Calculated properties

Compound & Symmetry & System & Functional & Ionization energy (G0W0) [eV] & E_vac − E_CBM (G0W0, most stable face) [eV] \\
\hline
LiMgCl₃ & C2/m & (001)-oriented surface & band alignment in G0W0 (on r2SCAN's bands) & 10.00 & 1.44 \\
BiGaS₃ & Ama2 & (010)-oriented surface & band alignment in G0W0 (on r2SCAN's bands) & 7.18 & 4.55 \\